Computed values

Co4 Na1 O8 Y1 (F-43m), V_Co[0], supercell size: 28 atoms
functional: GGA-PBEsol
mean outward shift of the defect site's first shell of neighbours: 0.287 Å

Al4 Ni1 Pt3 Sr2 (P-4m2), Al_Sr[0], supercell size: 30 atoms
functional: r²SCAN
mean outward shift of the defect site's first shell of neighbours: -0.043 Å
largest shift of a host atom: 0.158 Å

Cs2LiYI6 (Fm-3m), neutral Li vacancy, 40-atom cell
functional: r²SCAN
mean outward shift of the defect site's first shell of neighbours: 0.023 Å
largest shift of a host atom: 0.038 Å

Ba4 Bi1 O1 P1 (I4mm), V_P[0], supercell size: 35 atoms
functional: r²SCAN
mean outward shift of the defect site's first shell of neighbours: 0.094 Å
largest shift of a host atom: 0.270 Å